| compound | system | theory | remark | result |
|---|---|---|---|---|
| otherwise H-passivated Si(001)-2×1 surface | reaction SiH3Cl(g) → SiH2Cl* + H* (dissociative adsorption) at the two atoms of one dimer (bare Si and bare Si), slab model with a 2.36 nm² lateral cell | transition-state theory on HSE06-D3(BJ)//r2SCAN+rVV10 with a CCSD(T) cluster correction | r2SCAN+rVV10 missed its lab check on barriers | log k (base 10, s⁻¹) referenced to the adsorbed state, T = 800 °C 11.5 |
| otherwise H-passivated Si(001)-2×1 surface | reaction Si2H6(g) → SiH3* + SiH3* (dissociative adsorption; SiH3 goes to the P atom and SiH3 to the Si atom) at the two atoms of one dimer (bare Si and bare P), slab model with a 2.36 nm² lateral cell | transition-state theory on HSE06-D3(BJ)//r2SCAN+rVV10 with a CCSD(T) cluster correction | r2SCAN+rVV10 missed its lab check on barriers | log k (base 10, s⁻¹) referenced to the adsorbed state, T = 800 °C 9.3; log k (base 10, s⁻¹) referenced to the adsorbed state, T = 1000 °C 9.8 |
| otherwise H-covered Si(001)-2×1, with its top two layers of Ge | reaction Cl* + H* → HCl(g) (recombinative desorption) at the two atoms of one dimer (Ge-Cl and Ge-H), slab model with a 2.36 nm² lateral cell | transition-state theory on RPBE//r2SCAN+rVV10 | r2SCAN+rVV10 missed its lab check on barriers; the products lie above the transition state | log10 of k in 1/s for the activated step at a temperature of 400 °C 1.9; log10 of k in 1/s for the activated step at a temperature of 600 °C 4.5; log10 of k in 1/s for the activated step at a temperature of 800 °C 6.2; log10 of k in 1/s for the activated step at a temperature of 1000 °C 7.3 |
| clean anatase TiO2(101) | ligand transfer O* + NbF5 → O-NbF4* + F*, which hands F to a top Ti atom (originally bonded to 5 O), periodic surface cell, 1.55 nm² in area | transition-state theory on ωB97M-V//r2SCAN+rVV10 | not checked against measurements; a higher saddle may lie on the way | common logarithm of the elementary-step rate constant in s⁻¹ at 150 °C, referenced to the adsorbed state 6.9; common logarithm of the elementary-step rate constant in s⁻¹ at 250 °C, referenced to the adsorbed state 8.0; common logarithm of the elementary-step rate constant in s⁻¹ at 350 °C, referenced to the adsorbed state 8.7 |
| Si3N4(0001) (β phase) covered by NH2 at 6.0 per nm² and NH at 6.0 per nm² | etch step (*N)2(*NH)SiF + H2O(g) + H2O(g) → (*N)2SiF(OH)···*NH2 + H2O(g) (H2O adding across the Si-N back bond (to *NH), with a second H2O as the proton's relay), periodic surface cell, 1.50 nm² in area | transition-state theory on r2SCAN+rVV10 | this method missed its lab check on barriers; a lower path may exist | common logarithm of the elementary-step rate constant in s⁻¹ at 25 °C, referenced to the adsorbed state -16.1; common logarithm of the elementary-step rate constant in s⁻¹ at 250 °C, referenced to the adsorbed state -4.3; common logarithm of the elementary-step rate constant in s⁻¹ at 600 °C, referenced to the adsorbed state 1.9 |
| H-covered Si(001)-2×1, with one C atom just under the site | reaction H* + H* → H2(g) (recombinative desorption) at the two atoms of one dimer (Si-H and Si-H), 2.36 nm² cell | transition-state theory on HSE06-D3(BJ)//r2SCAN+rVV10 with a ωB97M-V cluster correction | r2SCAN+rVV10 missed its lab check on barriers | log10 of k in 1/s for the activated step at a temperature of 400 °C -7.4; log10 of k in 1/s for the activated step at a temperature of 600 °C -2.6; log10 of k in 1/s for the activated step at a temperature of 800 °C 0.4; log10 of k in 1/s for the activated step at a temperature of 1000 °C 2.5 |
| α-cristobalite SiO2(101) terminated by 4.9 non-geminal single silanol groups per nm² | reaction O-SiH2(NHtBu)* + NH3 → O-SiH2(NH2)* + tBuNH2 (co-reactant's ligand exchange; following O-H* + SiH2(NHtBu)2 → O-SiH2(NHtBu)* + tBuNH2; the grafted Si is bonded to one O of the surface), slab model with a 1.63 nm² lateral cell | transition-state theory on r2SCAN+rVV10 | this method missed its lab check on barriers; a higher saddle may lie on the way; a lower path may exist; the products lie above the transition state | log k (base 10, s⁻¹) referenced to the adsorbed state, T = 300 °C 4.4; log k (base 10, s⁻¹) referenced to the adsorbed state, T = 400 °C 5.4 |
| adsorbate-free Al0.5Ga0.5N(10-10) | reaction NH3(g) → NH2* + H* (dissociative adsorption; NH2 goes to the Ga atom and H to the N atom) at two bonded surface atoms (bare Ga and bare N), slab model with a 1.27 nm² lateral cell | transition-state theory on RPBE//r2SCAN+rVV10 | r2SCAN+rVV10 missed its lab check on barriers; one random arrangement of the alloy; the adsorbed state is at another site | log k (base 10, s⁻¹) referenced to the adsorbed state, T = 700 °C 8.1; log k (base 10, s⁻¹) referenced to the adsorbed state, T = 900 °C 9.0; log k (base 10, s⁻¹) referenced to the adsorbed state, T = 1100 °C 9.6 |